Computed values

GGA-PBEsol gives Fe6Co5Ni in Immm a formation energy from the elements of 0.00 eV/atom.
r²SCAN gives ordered In0.5Al0.5Se in I-42d a hole eff. mass (directional harmonic avg.) of 0.487 mₑ.
GGA-PBEsol gives Sc4Ag2ZnAl in R-3m a cell volume per atom of 19.1 A^3/atom.
MACE-MPA-0+D3(BJ) (machine-learned potential) gives Pb2Lu2ZnW2O12 in R-3 a lowest ω_opt(Γ) (< 0 if imaginary) of 46.56 cm^-1.
PET-OMat-S (machine-learned potential) gives Ti2ZnN in Cmcm a cell volume per atom of 12.8 A^3/atom.
r2SCAN+D3(BJ) gives Sr3Bi2Se4Te2 in R-3m a bulk modulus B of 36 GPa.
AK13 predicts that ordered Ba0.5Ca0.5Mg2As2 in Cmmm has an onset of the high-absorption region (α ≥ 10/μm) of 2.723 eV, a reflectivity R(λ = 589 nm) of 27.54 %, an optical constant n at 589 nm of 3.208, an extinction coefficient at 589 nm of 0.005, an optical constant n at 193 nm of 1.373 and an extinction coefficient at 193 nm of 2.332.
r2SCAN+D3(BJ)-ATM+SOC gives Sc4SnPTe2 in P2/m a density of electronic states g(E) within roughly 0.2 eV on either side of the Fermi level of 0.385 states/eV per atom.
GGA-PBEsol predicts that MnPt2Al4 in R-3m has a net spin moment of 0.28 μB/atom.
HSE gives Eu3SnZnTe5 in R3m a largest single-site spin moment (m_max) of 6.968 Bohr magnetons.
PBEsol+DMFT predicts that BaRhIrSi2 in I-4m2 has a maximum long-time d-shell magnetic moment in the paramagnetic phase of 0.000 Bohr magnetons, a largest instantaneous d-shell magnetic moment of 1.135 Bohr magnetons and a mass enhancement factor of 1.015.
r2SCAN+D3(BJ) predicts that C16H14IN3S2 in P1 (remark: doubtful) has a hole eff. mass (directional harmonic avg.) of 8.083 mₑ.